Mo₂WSe₃Te₃ in Cm | PET-OMat-S+D3(BJ) (machine-learned potential) | Hill shear modulus 35.99 GPa | VRH-averaged elastic modulus E 87.55 GPa | highest phonon frequency at q = 0 for the cell used in the calculation 311.9 1/cm | ΔH_mix relative to MoSeTe (R3m) and WSeTe (R3m) 0.119 meV/atom | Poisson's ratio νH in the Hill approximation 0.216
ordered Hf₀.₅Ti₀.₅N in P6̄m2, neutral Hf vacancy (VHf), supercell size: 36 atoms | LDA | D(E) averaged from about 0.4 eV below to about 0.4 eV above EF 0.306 states/eV per atom
Cd2HgS3 in Cmc21 | PET-OMat-S+D3(BJ) (machine-learned potential) | ΔH_mix relative to CdS (P63mc) and HgS (P63mc) 2.168 meV/atom
GaAlO₃ in R3̄, (0001) surface plane, 17.9 Å thick film | WC (remark: doubtful: it includes the strain energy of another functional's geometry) | γ_surf 1.5 J/m2
TaSiC₂ in P6₃mc, neutral C vacancy (VC) (next to 1 Si and 3 Ta), 32-atom cell, chemical potentials of the pure elements | PET-MAD-S 1.6 (machine-learned potential) | formation energy E_f 1.4 eV
ordered Ta₀.₅Nb₀.₅C in R3̄m, (101̄0) surface plane, 5.5 Å thick film | revPBE | D(E) averaged from about 0.2 eV below to about 0.2 eV above EF 0.358 states/eV per atom
FeCoB₂ in Pmn2₁, (100) surface plane, 7.5 Å thick film | PBE | mean NN distance 1.939 Å | slab thickness d between the centres of the outermost atoms 5.905 Å | shortest interatomic distance 1.785 Å
HfNbN₂ in P6̄m2 | PBE | lowest zone-center optical phonon frequency (negative if imaginary) 131.5 1/cm